DFT results

bare α-Al2O3(0001), ordered monolayer of the amine C10H6F17N (R-NH2 → RNH2*, R = 1H,1H,2H,2H-perfluorodecyl), 2.56 molecules per nm², 1 per cell by BEEF-vdW on rev-vdW-DF2 geometries (remark: this kind of calculation missed its lab check; such changes were mostly too negative) -> change in work function after coating, taken as the vacuum-level step with band bending neglected -2.03 eV
bare Cu(100) surface, ordered monolayer of the thiol C11H24OS (R-SH → RS* + ½ H2, R = 11-hydroxyundecyl), grafting density 4.51 molecules/nm², 2 per simulation cell by BEEF-vdW on rev-vdW-DF2 geometries (remark: this kind of calculation missed its lab check; without the metal adatoms that real thiolates bind; such changes were mostly too negative) -> WF shift vs. uncoated substrate -1.71 eV